Computed values

crystal; case; method; remark; nuclear quadrupole coupling constant of ⁵⁵Mn [MHz]
sinoite (Si2N2O); Mn on the Si site, charge +1, spin 1, about C1 symmetry, nucleus: Mn with 1 O at 1.68 Å and 3 N at 1.75 to 1.76 Å, part of the defect and with the most spin; r2SCAN on HSE06 geometries; not checked against measurements; 17.4